Relaxed structures from a DFT study of these cases:
- a 2-atom Co cluster on α-cristobalite SiO2(101) with 4.9 Cl per nm²
- a single Co adatom on α-cristobalite SiO2(101) with 4.9 Cl per nm²
- a 3-atom Co cluster on α-cristobalite SiO2(101) with 4.9 Cl per nm²
- a 4-atom Co cluster on α-cristobalite SiO2(101) with 4.9 Cl per nm²
- a 5-atom Co cluster on α-cristobalite SiO2(101) with 4.9 Cl per nm²
- a 6-atom Co cluster on α-cristobalite SiO2(101) with 4.9 Cl per nm²

They can include metastable forms and reference structures, such as a clean host or a free molecule. Learned potentials proposed many of the starting structures, and made any amorphous part.

A slab (Cl8Co3H8O56Si32, net moment 5 μB), relaxed in rev-vdW-DF2 with the first 40 atoms held:
107
Lattice="12.8567 0 0 -2.0524 12.6918 0 0 0 27.2" pbc="T T F"
H 7.08 2.814 2
H 3.353 5.987 2
H -0.375 9.16 2
H 8.755 12.333 2
H 1.73 0.184 2.474
H 10.859 3.357 2.474
H 7.132 6.53 2.474
H 3.405 9.703 2.474
O 5.86 1.102 3.332
O 2.133 4.275 3.332
O 11.262 7.448 3.332
O 7.535 10.621 3.332
Si 6.589 2.542 3.355
Si 2.862 5.715 3.355
Si -0.866 8.888 3.355
Si 8.264 12.061 3.355
Si 2.254 0.294 3.843
O 9.267 0.518 3.774
Si 11.383 3.467 3.843
O 5.539 3.691 3.774
Si 7.656 6.64 3.843
O 1.812 6.864 3.774
Si 3.929 9.813 3.843
O 10.941 10.037 3.774
O 0 2.816 3.898
O 9.129 5.989 3.898
O 5.402 9.162 3.898
O 1.675 12.335 3.898
Si 5.232 0.017 4.345
O 2.383 1.84 4.29
Si 1.505 3.19 4.345
O 11.512 5.013 4.29
Si 10.634 6.363 4.345
O 7.785 8.186 4.29
Si 6.907 9.536 4.345
O 4.058 11.359 4.29
O 7.806 2.578 4.414
O 4.078 5.75 4.414
O 0.351 8.923 4.414
O 9.48 12.096 4.414
Si 9.1 1.711 4.849
O 10.419 2.655 4.879
Si 5.381 4.889 4.869
O 6.684 5.858 4.885
Si 1.65 8.061 4.862
O 2.96 9.023 4.893
Si 10.78 11.236 4.864
O -0.766 12.196 4.891
O 5.267 0.662 5.843
O 1.542 3.844 5.84
O 6.944 10.183 5.846
O 10.653 6.963 5.855
O 8.893 1.008 6.305
O 5.203 4.303 6.367
O 1.442 7.467 6.363
O 10.589 10.659 6.372
Si 4.764 0.491 7.372
O 0.275 2.208 7.442
Si 1.038 3.637 7.363
Si 10.125 6.827 7.387
Si 6.465 10.029 7.388
O 5.657 8.63 7.511
O 1.992 11.734 7.495
Si 9.623 1.408 7.697
O 9.339 5.469 7.663
O 9.165 8.102 7.69
O 11.038 0.611 7.836
O 3.722 1.673 7.761
O 9.848 2.99 7.779
O 7.376 3.82 7.849
Si 5.923 4.511 7.828
O -0.025 4.81 7.762
O 3.613 6.985 7.824
Si 2.143 7.662 7.822
Si -1.593 10.855 7.841
O 5.505 11.292 7.782
O -0.118 10.176 7.861
O 6.057 6.103 8.181
O 2.305 9.231 8.208
O -1.415 12.431 8.223
O 6.02 0.615 8.406
Si 12.523 1.024 8.354
O 2.273 3.74 8.41
O 11.436 6.977 8.373
Si 5.092 7.384 8.388
O 7.706 10.12 8.432
Si 1.372 10.543 8.397
Si 8.877 4.145 8.575
Si -0.174 6.052 8.786
O 8.617 0.851 8.921
Si 3.587 2.88 8.855
O 4.903 3.813 8.897
O 1.185 6.916 8.916
Si 8.988 9.214 8.859
O 10.307 10.159 8.948
Si 5.282 12.481 8.856
Cl 12.409 1.625 10.314
Cl 4.962 7.924 10.341
Co 8.728 2.406 10.365
Cl 1.322 11.071 10.36
Co 10.364 4.069 10.494
Cl 3.294 2.132 10.719
Cl -0.524 5.305 10.72
Cl 8.694 8.358 10.67
Co 8.303 4.501 10.759
Cl 5.09 11.811 10.761
Cl 6.949 5.342 12.113

A slab (Cl8Co3H8O56Si32, net moment 5 μB), relaxed in PBEsol with the first 40 atoms held:
107
Lattice="12.8567 0 0 -2.0524 12.6918 0 0 0 27.2" pbc="T T F"
H 7.08 2.814 2
H 3.353 5.987 2
H -0.375 9.16 2
H 8.755 12.333 2
H 1.73 0.184 2.474
H 10.859 3.357 2.474
H 7.132 6.53 2.474
H 3.405 9.703 2.474
O 5.86 1.102 3.332
O 2.133 4.275 3.332
O 11.262 7.448 3.332
O 7.535 10.621 3.332
Si 6.589 2.542 3.355
Si 2.862 5.715 3.355
Si -0.866 8.888 3.355
Si 8.264 12.061 3.355
Si 2.254 0.294 3.843
O 9.267 0.518 3.774
Si 11.383 3.467 3.843
O 5.539 3.691 3.774
Si 7.656 6.64 3.843
O 1.812 6.864 3.774
Si 3.929 9.813 3.843
O 10.941 10.037 3.774
O 0 2.816 3.898
O 9.129 5.989 3.898
O 5.402 9.162 3.898
O 1.675 12.335 3.898
Si 5.232 0.017 4.345
O 2.383 1.84 4.29
Si 1.505 3.19 4.345
O 11.512 5.013 4.29
Si 10.634 6.363 4.345
O 7.785 8.186 4.29
Si 6.907 9.536 4.345
O 4.058 11.359 4.29
O 7.806 2.578 4.414
O 4.078 5.75 4.414
O 0.351 8.923 4.414
O 9.48 12.096 4.414
Si 9.105 1.715 4.846
Si 5.381 4.896 4.845
O 10.408 2.68 4.88
O 6.69 5.849 4.883
Si 1.656 8.065 4.858
O 2.959 9.025 4.882
Si 10.786 11.238 4.865
O -0.77 12.202 4.88
O 5.263 0.742 5.776
O 6.874 10.188 5.847
O 1.577 3.802 5.861
O 10.591 6.839 5.902
O 8.921 1.057 6.311
O 5.173 4.324 6.344
O 1.471 7.49 6.364
O 10.67 10.644 6.373
Si 4.821 0.455 7.293
O 2.056 11.688 7.329
O 0.279 2.197 7.448
Si 1.087 3.594 7.395
Si 6.466 10.038 7.425
Si 10.222 6.794 7.479
O 5.789 8.565 7.548
O 3.725 1.583 7.713
O 7.369 3.857 7.729
O 11.08 0.589 7.805
Si 9.613 1.28 7.757
Si 5.883 4.513 7.788
O 0.097 4.806 7.807
O 3.671 7.011 7.784
Si 2.193 7.668 7.813
O 9.226 8.026 7.778
Si -1.538 10.861 7.854
O 9.833 2.879 8.008
O 9.475 5.442 7.992
O -0.05 10.215 7.959
O 5.462 11.173 7.978
O 6.108 0.612 8.224
O 6.054 6.056 8.24
O 2.358 9.232 8.215
O -1.383 12.432 8.221
O 11.581 6.971 8.342
O 7.81 10.135 8.334
Si 1.479 10.575 8.338
Si 12.54 1.013 8.368
Si 8.813 4.051 8.427
Si 5.127 7.38 8.41
O 2.315 3.605 8.476
Si 3.658 2.763 8.814
O 8.645 0.698 8.904
O 4.951 3.727 8.854
Si -0.064 6.03 8.863
O 1.29 6.913 8.925
Si 9.03 9.223 8.859
O 10.375 10.127 8.938
Si 5.21 12.394 9.106
Cl 12.445 1.585 10.309
Cl 1.675 11.293 10.269
Co 5.471 0.252 10.425
Cl 4.972 7.886 10.359
Cl 8.467 3.788 10.478
Co 7.604 1.437 10.715
Cl 3.665 1.896 10.69
Cl -0.466 5.344 10.72
Cl 8.668 8.481 10.698
Co 5.225 12.089 11.33
Cl 5.931 10.963 12.917

A slab (Cl8Co3H8O56Si32, net moment 5 μB), relaxed in rev-vdW-DF2 with the first 40 atoms held:
107
Lattice="12.8567 0 0 -2.0524 12.6918 0 0 0 27.2" pbc="T T F"
H 7.08 2.814 2
H 3.353 5.987 2
H -0.375 9.16 2
H 8.755 12.333 2
H 1.73 0.184 2.474
H 10.859 3.357 2.474
H 7.132 6.53 2.474
H 3.405 9.703 2.474
O 5.86 1.102 3.332
O 2.133 4.275 3.332
O 11.262 7.448 3.332
O 7.535 10.621 3.332
Si 6.589 2.542 3.355
Si 2.862 5.715 3.355
Si -0.866 8.888 3.355
Si 8.264 12.061 3.355
Si 2.254 0.294 3.843
O 9.267 0.518 3.774
Si 11.383 3.467 3.843
O 5.539 3.691 3.774
Si 7.656 6.64 3.843
O 1.812 6.864 3.774
Si 3.929 9.813 3.843
O 10.941 10.037 3.774
O 0 2.816 3.898
O 9.129 5.989 3.898
O 5.402 9.162 3.898
O 1.675 12.335 3.898
Si 5.232 0.017 4.345
O 2.383 1.84 4.29
Si 1.505 3.19 4.345
O 11.512 5.013 4.29
Si 10.634 6.363 4.345
O 7.785 8.186 4.29
Si 6.907 9.536 4.345
O 4.058 11.359 4.29
O 7.806 2.578 4.414
O 4.078 5.75 4.414
O 0.351 8.923 4.414
O 9.48 12.096 4.414
Si 5.379 4.89 4.849
Si 9.103 1.714 4.862
O 10.415 2.674 4.891
O 6.688 5.848 4.889
Si 1.651 8.062 4.861
O 2.96 9.023 4.892
Si 10.777 11.233 4.861
O -0.768 12.194 4.891
O 1.556 3.833 5.847
O 10.671 7.009 5.841
O 5.303 0.636 5.854
O 6.888 10.136 5.859
O 5.182 4.244 6.321
O 10.56 10.62 6.348
O 8.899 1.105 6.353
O 1.45 7.453 6.352
Si 4.766 0.408 7.364
O 0.345 2.141 7.424
Si 1.046 3.599 7.369
O 9.451 5.342 7.447
Si 10.176 6.791 7.371
Si 6.422 10.07 7.422
O 1.927 11.684 7.42
O 3.743 1.634 7.719
O 5.654 8.656 7.689
O 11.097 0.594 7.769
Si 9.621 1.278 7.796
O 7.356 3.771 7.797
Si 5.903 4.495 7.756
O -0.013 4.754 7.789
O 3.63 6.965 7.794
Si 2.15 7.632 7.812
O 9.122 7.953 7.784
O -0.126 10.075 7.777
Si -1.591 10.777 7.807
O 5.495 11.347 7.765
O 6.102 6.081 8.027
O 9.806 2.854 8.171
O 2.306 9.199 8.216
O -1.387 12.347 8.191
Si 12.574 0.959 8.332
Si 8.842 4.147 8.348
Si 1.34 10.491 8.346
O 2.284 3.686 8.434
O 11.441 6.878 8.393
Si 5.105 7.318 8.398
O 7.752 10.127 8.368
O 5.928 0.477 8.51
Si 3.621 2.848 8.786
O 8.721 0.563 8.948
O 4.914 3.815 8.857
Si -0.147 5.978 8.86
O 1.204 6.874 8.892
Si 8.966 9.175 8.854
O 10.334 10.051 8.914
Si 5.198 12.298 9.135
Cl 12.483 1.526 10.29
Cl 8.746 4.67 10.313
Cl 1.174 11.082 10.289
Cl 4.994 7.379 10.428
Cl 4.716 10.662 10.392
Co 5.751 1.157 10.616
Co 8.03 1.058 10.729
Cl 3.522 2.032 10.69
Cl -0.447 5.271 10.738
Cl 8.611 8.457 10.719
Co 6.788 1.108 12.477

A slab (Cl8Co4H8O56Si32, net moment 8 μB), relaxed in r2SCAN+rVV10 with the first 40 atoms held:
108
Lattice="12.8567 0 0 -2.0524 12.6918 0 0 0 27.2" pbc="T T F"
H 7.08 2.814 2
H 3.353 5.987 2
H -0.375 9.16 2
H 8.755 12.333 2
H 1.73 0.184 2.474
H 10.859 3.357 2.474
H 7.132 6.53 2.474
H 3.405 9.703 2.474
O 5.86 1.102 3.332
O 2.133 4.275 3.332
O 11.262 7.448 3.332
O 7.535 10.621 3.332
Si 6.589 2.542 3.355
Si 2.862 5.715 3.355
Si -0.866 8.888 3.355
Si 8.264 12.061 3.355
Si 2.254 0.294 3.843
O 9.267 0.518 3.774
Si 11.383 3.467 3.843
O 5.539 3.691 3.774
Si 7.656 6.64 3.843
O 1.812 6.864 3.774
Si 3.929 9.813 3.843
O 10.941 10.037 3.774
O 0 2.816 3.898
O 9.129 5.989 3.898
O 5.402 9.162 3.898
O 1.675 12.335 3.898
Si 5.232 0.017 4.345
O 2.383 1.84 4.29
Si 1.505 3.19 4.345
O 11.512 5.013 4.29
Si 10.634 6.363 4.345
O 7.785 8.186 4.29
Si 6.907 9.536 4.345
O 4.058 11.359 4.29
O 7.806 2.578 4.414
O 4.078 5.75 4.414
O 0.351 8.923 4.414
O 9.48 12.096 4.414
Si 9.103 1.719 4.842
Si 5.376 4.891 4.843
Si 1.651 8.066 4.843
Si 10.78 11.238 4.841
O 10.407 2.674 4.866
O 6.679 5.848 4.865
O 2.953 9.023 4.864
O -0.775 12.194 4.866
O 5.252 0.632 5.842
O 1.527 3.817 5.835
O 10.66 6.986 5.842
O 6.941 10.177 5.829
O 8.9 1.11 6.321
O 5.182 4.273 6.318
O 1.461 7.469 6.325
O 10.592 10.625 6.319
Si 1.027 3.544 7.345
O 5.725 8.436 7.329
Si 6.427 9.887 7.329
Si 4.764 0.359 7.356
O 0.309 2.097 7.377
O 9.418 5.261 7.354
Si 10.168 6.691 7.351
O 1.997 11.601 7.398
O 11.042 0.592 7.783
Si 9.567 1.251 7.785
O 3.718 1.502 7.807
O 7.31 3.749 7.81
Si 5.841 4.422 7.785
O -0.038 4.664 7.794
O 3.615 6.948 7.784
Si 2.132 7.584 7.792
O 9.129 7.842 7.818
O -0.139 10.128 7.818
Si -1.61 10.79 7.787
O 5.379 11.024 7.784
O 9.713 2.803 8.209
O 6.009 5.978 8.182
O 2.261 9.138 8.23
O -1.455 12.34 8.193
Si 12.524 0.957 8.311
Si 8.798 4.123 8.312
Si 5.102 7.304 8.294
Si 1.351 10.454 8.331
O 6.018 0.428 8.371
O 2.282 3.602 8.359
O 11.404 6.723 8.385
O 7.669 9.937 8.36
O 8.621 0.471 8.829
Si 3.561 2.744 8.835
O 4.881 3.666 8.831
Si -0.15 5.899 8.848
O 1.21 6.737 8.789
Si 8.964 9.1 8.809
O 10.257 10.049 8.82
Si 5.243 12.249 8.834
Cl 12.443 1.54 10.244
Cl 8.762 4.782 10.225
Cl 5.089 7.952 10.205
Cl 1.368 11.239 10.24
Cl 3.282 2.098 10.724
Cl -0.354 5.026 10.7
Cl 8.689 8.497 10.744
Cl 4.978 11.572 10.711
Co 11.224 8.682 11.242
Co 0.538 9.315 11.252
Co -0.032 7.155 11.639
Co 2.047 7.858 12.181

A slab (Cl8Co4H8O56Si32, net moment 8 μB), relaxed in r2SCAN+rVV10 with the first 40 atoms held:
108
Lattice="12.8567 0 0 -2.0524 12.6918 0 0 0 27.2" pbc="T T F"
H 7.08 2.814 2
H 3.353 5.987 2
H -0.375 9.16 2
H 8.755 12.333 2
H 1.73 0.184 2.474
H 10.859 3.357 2.474
H 7.132 6.53 2.474
H 3.405 9.703 2.474
O 5.86 1.102 3.332
O 2.133 4.275 3.332
O 11.262 7.448 3.332
O 7.535 10.621 3.332
Si 6.589 2.542 3.355
Si 2.862 5.715 3.355
Si -0.866 8.888 3.355
Si 8.264 12.061 3.355
Si 2.254 0.294 3.843
O 9.267 0.518 3.774
Si 11.383 3.467 3.843
O 5.539 3.691 3.774
Si 7.656 6.64 3.843
O 1.812 6.864 3.774
Si 3.929 9.813 3.843
O 10.941 10.037 3.774
O 0 2.816 3.898
O 9.129 5.989 3.898
O 5.402 9.162 3.898
O 1.675 12.335 3.898
Si 5.232 0.017 4.345
O 2.383 1.84 4.29
Si 1.505 3.19 4.345
O 11.512 5.013 4.29
Si 10.634 6.363 4.345
O 7.785 8.186 4.29
Si 6.907 9.536 4.345
O 4.058 11.359 4.29
O 7.806 2.578 4.414
O 4.078 5.75 4.414
O 0.351 8.923 4.414
O 9.48 12.096 4.414
Si 9.107 1.72 4.844
Si 5.376 4.891 4.842
Si 1.649 8.064 4.843
Si 10.778 11.239 4.841
O 10.408 2.677 4.864
O 6.679 5.847 4.865
O 2.952 9.021 4.865
O -0.774 12.193 4.866
O 5.262 0.646 5.835
O 1.538 3.81 5.84
O 10.657 6.992 5.835
O 6.922 10.168 5.837
O 8.932 1.115 6.325
O 5.175 4.279 6.319
O 1.453 7.449 6.32
O 10.57 10.634 6.32
Si 4.756 0.356 7.338
Si 10.169 6.695 7.345
O 5.709 8.415 7.337
Si 6.436 9.855 7.344
O 1.994 11.599 7.349
O 0.345 2.069 7.372
Si 1.052 3.523 7.351
O 9.46 5.246 7.357
O 11.056 0.616 7.828
Si 9.574 1.261 7.804
O 3.708 1.493 7.792
O 7.322 3.763 7.778
Si 5.846 4.417 7.782
O -0.004 4.654 7.806
O 3.586 6.924 7.804
Si 2.114 7.587 7.789
O 9.106 7.813 7.816
O -0.124 10.102 7.752
Si -1.602 10.748 7.778
O 5.382 10.976 7.839
O 9.715 2.809 8.23
O 5.988 5.968 8.208
O 2.267 9.141 8.203
O -1.467 12.294 8.229
Si 12.552 0.935 8.315
Si 8.801 4.13 8.315
Si 5.077 7.29 8.303
Si 1.353 10.462 8.293
O 5.997 0.401 8.367
O 2.298 3.589 8.376
O 11.425 6.758 8.356
O 7.69 9.893 8.355
O 8.591 0.475 8.796
Si 3.58 2.723 8.838
O 4.903 3.637 8.826
Si -0.158 5.894 8.837
O 1.164 6.815 8.832
Si 8.982 9.068 8.834
O 10.342 9.921 8.808
Si 5.236 12.247 8.821
Cl -0.229 1.68 10.236
Cl 8.711 4.799 10.218
Cl 5.046 7.959 10.213
Cl 1.267 11.099 10.21
Cl 3.335 2.056 10.722
Cl -0.445 5.241 10.72
Cl 8.783 8.324 10.733
Cl 4.896 11.636 10.751
Co 11.124 0.322 11.349
Co 8.772 10.774 11.442
Co 7.013 12.156 11.731
Co 9.446 1.642 12.227

A slab (Cl8Co4H8O56Si32, net moment 8 μB), relaxed in r2SCAN+rVV10 with the first 40 atoms held:
108
Lattice="12.8567 0 0 -2.0524 12.6918 0 0 0 27.2" pbc="T T F"
H 7.08 2.814 2
H 3.353 5.987 2
H -0.375 9.16 2
H 8.755 12.333 2
H 1.73 0.184 2.474
H 10.859 3.357 2.474
H 7.132 6.53 2.474
H 3.405 9.703 2.474
O 5.86 1.102 3.332
O 2.133 4.275 3.332
O 11.262 7.448 3.332
O 7.535 10.621 3.332
Si 6.589 2.542 3.355
Si 2.862 5.715 3.355
Si -0.866 8.888 3.355
Si 8.264 12.061 3.355
Si 2.254 0.294 3.843
O 9.267 0.518 3.774
Si 11.383 3.467 3.843
O 5.539 3.691 3.774
Si 7.656 6.64 3.843
O 1.812 6.864 3.774
Si 3.929 9.813 3.843
O 10.941 10.037 3.774
O 0 2.816 3.898
O 9.129 5.989 3.898
O 5.402 9.162 3.898
O 1.675 12.335 3.898
Si 5.232 0.017 4.345
O 2.383 1.84 4.29
Si 1.505 3.19 4.345
O 11.512 5.013 4.29
Si 10.634 6.363 4.345
O 7.785 8.186 4.29
Si 6.907 9.536 4.345
O 4.058 11.359 4.29
O 7.806 2.578 4.414
O 4.078 5.75 4.414
O 0.351 8.923 4.414
O 9.48 12.096 4.414
Si 9.105 1.719 4.844
Si 5.377 4.893 4.847
Si 1.647 8.06 4.836
Si 10.781 11.243 4.835
O 10.406 2.674 4.865
O 6.679 5.85 4.863
O 2.949 9.021 4.862
O -0.77 12.193 4.865
O 1.513 3.844 5.828
O 10.694 7.015 5.814
O 6.952 10.161 5.843
O 5.231 0.573 5.86
O 8.91 1.123 6.33
O 5.208 4.305 6.34
O 1.45 7.412 6.295
O 10.59 10.666 6.327
Si 10.201 6.801 7.327
Si 4.802 0.503 7.41
Si 1.036 3.724 7.375
O 9.439 5.381 7.41
O 5.633 8.562 7.415
Si 6.425 9.963 7.356
O 0.304 2.281 7.49
O 3.806 1.725 7.713
Si 2.118 7.66 7.737
O 9.143 7.988 7.671
O 11.089 0.679 7.761
Si 9.612 1.325 7.776
O 7.34 3.858 7.845
Si 5.868 4.519 7.804
O 0.08 4.94 7.804
O 3.574 6.961 7.81
O -0.119 10.223 7.787
Si -1.591 10.893 7.776
O 5.437 11.172 7.758
O 1.981 11.82 7.768
O 2.342 9.257 7.946
O 9.75 2.891 8.138
O 6.022 6.092 8.149
O -1.429 12.449 8.161
O 6.119 0.63 8.333
Si 12.548 1.071 8.348
O 2.334 3.772 8.346
Si 8.842 4.204 8.327
Si 5.052 7.365 8.319
Si 1.371 10.468 8.346
O 11.41 6.933 8.373
O 7.66 9.982 8.416
Si 9.008 9.172 8.746
Si 3.59 2.891 8.816
O 10.29 10.139 8.823
Si 5.292 12.389 8.817
O 8.696 0.57 8.868
O 4.911 3.816 8.891
O 1.128 7.123 8.889
Si -0.182 6.006 9.08
Cl 12.416 1.58 10.293
Cl 8.852 4.753 10.279
Cl 4.989 7.935 10.263
Cl 1.233 10.41 10.408
Cl 3.275 2.076 10.632
Co 11.144 7.29 10.645
Cl 8.923 8.324 10.629
Co 0.431 8.014 10.73
Cl 4.914 11.673 10.664
Co -0.383 5.602 11.277
Co -0.49 7.51 12.669
Cl -0.038 4.177 12.82

A slab (Cl8Co4H8O56Si32, net moment 8 μB), relaxed in r2SCAN+rVV10 with the first 40 atoms held:
108
Lattice="12.8567 0 0 -2.0524 12.6918 0 0 0 27.2" pbc="T T F"
H 7.08 2.814 2
H 3.353 5.987 2
H -0.375 9.16 2
H 8.755 12.333 2
H 1.73 0.184 2.474
H 10.859 3.357 2.474
H 7.132 6.53 2.474
H 3.405 9.703 2.474
O 5.86 1.102 3.332
O 2.133 4.275 3.332
O 11.262 7.448 3.332
O 7.535 10.621 3.332
Si 6.589 2.542 3.355
Si 2.862 5.715 3.355
Si -0.866 8.888 3.355
Si 8.264 12.061 3.355
Si 2.254 0.294 3.843
O 9.267 0.518 3.774
Si 11.383 3.467 3.843
O 5.539 3.691 3.774
Si 7.656 6.64 3.843
O 1.812 6.864 3.774
Si 3.929 9.813 3.843
O 10.941 10.037 3.774
O 0 2.816 3.898
O 9.129 5.989 3.898
O 5.402 9.162 3.898
O 1.675 12.335 3.898
Si 5.232 0.017 4.345
O 2.383 1.84 4.29
Si 1.505 3.19 4.345
O 11.512 5.013 4.29
Si 10.634 6.363 4.345
O 7.785 8.186 4.29
Si 6.907 9.536 4.345
O 4.058 11.359 4.29
O 7.806 2.578 4.414
O 4.078 5.75 4.414
O 0.351 8.923 4.414
O 9.48 12.096 4.414
Si 9.105 1.724 4.835
Si 5.377 4.893 4.844
Si 10.777 11.235 4.834
O 10.412 2.673 4.866
O 6.679 5.847 4.865
Si 1.652 8.066 4.851
O 2.952 9.025 4.862
O -0.779 12.194 4.861
O 5.267 0.641 5.843
O 10.643 7.015 5.829
O 6.971 10.202 5.807
O 1.49 3.726 5.867
O 8.906 1.147 6.325
O 5.175 4.307 6.333
O 1.508 7.479 6.35
O 10.583 10.586 6.292
O 5.656 8.556 7.332
Si 6.442 9.97 7.304
Si 4.737 0.453 7.355
Si 1.06 3.681 7.419
Si 10.155 6.889 7.373
O 1.875 11.752 7.422
O 9.419 5.448 7.477
O 0.076 4.917 7.697
Si -1.632 10.85 7.742
O 5.4 11.165 7.66
O 11.049 0.706 7.786
Si 9.573 1.372 7.776
O 3.758 1.672 7.751
O 0.285 2.32 7.825
O 7.346 3.859 7.767
Si 5.873 4.509 7.78
Si 2.125 7.71 7.832
O 9.194 8.104 7.797
O -0.181 10.144 7.847
O -1.397 12.447 7.942
O 3.596 7.049 7.95
O 6.013 6.079 8.139
O 9.736 2.928 8.162
O 2.272 9.286 8.16
O 2.384 3.818 8.332
Si 8.809 4.244 8.346
Si 5.123 7.403 8.315
Si 1.301 10.558 8.337
O 5.975 0.47 8.408
Si 12.532 0.951 8.364
O 11.438 6.935 8.358
O 7.626 10.037 8.379
Si 5.264 12.341 8.748
O 8.6 0.617 8.823
Si 3.606 2.883 8.816
Si -0.154 6.062 8.821
O 4.954 3.763 8.875
O 1.149 7.011 8.902
O 10.191 10.337 8.863
Si 8.936 9.169 9.07
Cl 8.691 4.76 10.289
Cl 5.299 8.046 10.252
Cl 1.256 11.133 10.278
Cl 12.356 0.829 10.425
Cl -0.449 5.211 10.62
Co 7.212 10.175 10.602
Cl 5.144 11.486 10.614
Cl 3.221 2.16 10.659
Co 9.382 11.136 10.746
Co 9.034 8.741 11.283
Co 8.325 10.568 12.65
Cl 9.738 7.274 12.654

A slab (Cl8Co4H8O56Si32, net moment 8 μB), relaxed in r2SCAN+rVV10 with the first 40 atoms held:
108
Lattice="12.8567 0 0 -2.0524 12.6918 0 0 0 27.2" pbc="T T F"
H 7.08 2.814 2
H 3.353 5.987 2
H -0.375 9.16 2
H 8.755 12.333 2
H 1.73 0.184 2.474
H 10.859 3.357 2.474
H 7.132 6.53 2.474
H 3.405 9.703 2.474
O 5.86 1.102 3.332
O 2.133 4.275 3.332
O 11.262 7.448 3.332
O 7.535 10.621 3.332
Si 6.589 2.542 3.355
Si 2.862 5.715 3.355
Si -0.866 8.888 3.355
Si 8.264 12.061 3.355
Si 2.254 0.294 3.843
O 9.267 0.518 3.774
Si 11.383 3.467 3.843
O 5.539 3.691 3.774
Si 7.656 6.64 3.843
O 1.812 6.864 3.774
Si 3.929 9.813 3.843
O 10.941 10.037 3.774
O 0 2.816 3.898
O 9.129 5.989 3.898
O 5.402 9.162 3.898
O 1.675 12.335 3.898
Si 5.232 0.017 4.345
O 2.383 1.84 4.29
Si 1.505 3.19 4.345
O 11.512 5.013 4.29
Si 10.634 6.363 4.345
O 7.785 8.186 4.29
Si 6.907 9.536 4.345
O 4.058 11.359 4.29
O 7.806 2.578 4.414
O 4.078 5.75 4.414
O 0.351 8.923 4.414
O 9.48 12.096 4.414
Si 9.103 1.72 4.843
Si 5.374 4.894 4.837
Si 1.648 8.065 4.846
Si 10.778 11.237 4.846
O 10.413 2.663 4.86
O 6.674 5.851 4.864
O 2.952 9.022 4.865
O -0.774 12.194 4.865
O 5.277 0.658 5.831
O 1.54 3.818 5.836
O 10.682 7.001 5.821
O 6.954 10.154 5.84
O 8.923 1.094 6.324
O 5.145 4.304 6.322
O 1.465 7.476 6.338
O 10.591 10.654 6.338
Si 4.785 0.43 7.344
Si 10.188 6.79 7.347
Si 1.06 3.631 7.362
Si 6.488 9.997 7.373
O 1.986 11.701 7.415
O 0.334 2.198 7.489
O 9.463 5.389 7.504
O 5.664 8.618 7.515
O 7.418 3.86 7.589
Si 9.626 1.412 7.743
Si 5.973 4.513 7.698
O 9.183 8.012 7.697
O 5.553 11.267 7.741
O 11.052 0.647 7.83
O 3.761 1.613 7.763
O 0.049 4.807 7.78
O 3.611 7.006 7.808
Si 2.135 7.661 7.8
O -0.124 10.179 7.817
Si -1.599 10.837 7.801
O 9.838 2.956 8.038
O 6.035 6.078 8.099
O 2.286 9.226 8.182
O -1.441 12.401 8.179
O 2.358 3.725 8.345
O 11.479 6.94 8.323
Si 5.093 7.362 8.342
Si 1.361 10.533 8.333
O 6.023 0.519 8.379
Si 12.538 1.011 8.356
O 7.733 10.046 8.395
Si 8.813 4.214 8.496
Si 3.641 2.865 8.762
O 5.026 3.735 8.824
Si -0.151 6.03 8.823
Si 9.015 9.154 8.818
Si 5.3 12.422 8.832
O 8.608 0.792 8.902
O 1.197 6.919 8.879
O 10.315 10.108 8.883
Cl 12.467 1.548 10.31
Cl 5.032 7.786 10.319
Cl 1.321 11.138 10.265
Co 8.126 2.299 10.393
Co 6.082 3.107 10.608
Cl 8.735 8.328 10.637
Cl 3.519 2.258 10.71
Co 8.36 4.566 10.652
Cl -0.527 5.32 10.675
Cl 5.104 11.636 10.677
Co 7.368 3.342 12.414
Cl 8.216 5.407 12.801
